| crystal | space group | system | method | remark | log10 of the solubility in Br atoms per host atom (100 °C) | log10 of the solubility in Br atoms per host atom (400 °C) | log10 of the solubility in Br atoms per host atom (800 °C) |
|---|---|---|---|---|---|---|---|
| Ta | Im-3m | Br trapped at a vacancy, vacancies in equilibrium, under 1 bar of Br2, if no compound forms | r2SCAN | not checked against measurements | -30.7 | -18.3 | -12.5 |
| cubic Al3Sc (scandium trialuminide) | Pm-3m | interstitial Br atom, Br kicks out one Al and occupies its site, Br2 partial pressure of 1 bar, neglecting compound formation | PBEsol on rescaled r²SCAN geometries | not checked against measurements | -59.3 | -34.5 | -23.0 |